Calculated properties

1. clean (111) surface of copper, surface Cu atom (bonded to 9 Cu, and to Mo of the adsorbate; 0.2 Å below the adsorbate-free surface's top heavy atom) beside the adsorbed product of the step MoCl4* → MoCl3* + Cl* (earlier: MoCl5 dissociates at its bond to Cl), coverage 1.14 per nm²: r²SCAN+rVV10 (remark: the product may have lower forms) shortest bond length Cu-Cu 2.37 Å, longest bond length Cu-Cu 2.57 Å, bond length Cu-Mo (to the adsorbate) 2.39 Å